DFT results

alpha-quartz SiO2 in P3221, Ge on Si's site next to N on O's site, charge +1, spin 1, about C1 symmetry, nucleus: O with 1 Si at 1.63 Å and 1 Ge at 1.70 Å, 2.89 Å from the atom with the most spin by PBEsol on HSE06 geometries -> isotropic ¹⁷O hyperfine constant A$_{iso}$ 0.82 MHz, electron–nuclear dipolar coupling constant T for ¹⁷O (A∥ = A$_{iso}$ + 2T) -2.58 MHz, eQV_zz/h at the ¹⁷O nucleus -6.83 MHz, integrated spin magnetization in the atom's Voronoi volume 0.035 electrons
monoclinic HfO2 in P21/c, vacancy of O, charge -1, spin 1/2, on the O site with 4 Hf at a mean 2.20 Å, about C1 symmetry, nucleus: O with 4 Hf at 2.12 to 2.24 Å, 3.91 Å from the atom with the most spin by hybrid DFT (HSE06) -> isotropic ¹⁷O hyperfine constant A$_{iso}$ -4.35 MHz, electron–nuclear dipolar coupling constant T for ¹⁷O (A∥ = A$_{iso}$ + 2T) -4.00 MHz, eQV_zz/h at the ¹⁷O nucleus -1.46 MHz, nuclear quadrupole coupling asymmetry η 0.11, integrated spin magnetization in the atom's Voronoi volume 0.056 electrons, s contribution to the site's PAW-sphere spin magnetisation 0.001 electrons